Computed values

Within r2SCAN, KAlICl3 [Pnma, no. 62] is found to have a magnetization M of 0.00 Bohr magnetons per atom. Ag3Bi2O6Cl [P-31m, no. 162] was studied in r²SCAN+rVV10, where its mass per unit volume equals 7.34 g cm⁻³, its signed distance to the hull of all other phases (positive above) equals 115 meV per atom, its energy of cohesion equals 3.40 eV atom⁻¹ and its N(E_F) equals 0.32 per eV per atom.